Computed values

crystal & system & method & Eckart tunneling factor at the highest transition state (100 °C) & Eckart tunneling factor at the highest transition state (200 °C) & Eckart tunneling factor at the highest transition state (300 °C) & Eckart tunneling factor at the highest transition state (400 °C) \\
\hline
gas-phase proton-transfer reaction SiHCl3 + CH3C(O)OH → SiCl3OC(CH3)(O) + H2 & - & ωB97M-V//ωB97X-D3(BJ) & 1.6 & 1.3 & 1.2 & 1.1 \\
gas-phase proton-transfer reaction VOCl3 + N2H4 → VO(NH2NH)Cl2 + HCl & - & ωB97M-V//ωB97X-D3(BJ) & 1 & 1 & 1 & 1 \\
exchange reaction IrCl3(g) + SiH2Cl2(g) → IrHCl2(g) + SiHCl3(g) & - & ωB97M-V//ωB97X-D3(BJ) & 1 & 1 & 1 & 1 \\
exchange reaction PtCl2(CO)2(g) + Ga(CH3)3(g) → Pt(CH3)Cl(CO)2(g) + Ga(CH3)2Cl(g) & - & ωB97M-V//ωB97X-D3(BJ) & 1 & 1 & 1 & 1 \\
gas-phase proton-transfer reaction ReF6 + HCOOH → Re(HCOO)F5 + HF & - & ωB97M-V//ωB97X-D3(BJ) & 1 & 1 & 1 & 1 \\
gas-phase protolysis Ni(Me-amd)2 + N2H4 → Ni(Me-amd)(NH2NH) + HMe-amd & HMe-amd: N,N'-dimethylacetamidine, Me-amd: N,N'-dimethylacetamidinate & ωB97M-V//ωB97X-D3(BJ) & 1 & 1 & 1 & 1 \\
the gas-phase oxidative addition Pt(PF3)3 + CH4 → PtH(CH3)(PF3)3 & - & ωB97M-V//ωB97X-D3(BJ) & 1.5 & 1.3 & 1.2 & 1.1 \\
gas-phase reaction of Ta((CH3)3CN)(N(CH3)2)3 with SiH4 to form the addition product Ta((CH3)3CNH)(N(CH3)2)3(SiH3) & - & ωB97M-V//ωB97X-D3(BJ) & 6.5 & 2.8 & 1.9 & 1.6 \\
vapor-phase exchange reaction [Cu(acac)2] + SiCl4 → [Cu(acac)Cl] + SiCl3OC(CH3)(CHC(CH3)(O)) & acac: acetylacetonate & ωB97M-V//ωB97X-D3(BJ) & 1 & 1 & 1 & 1 \\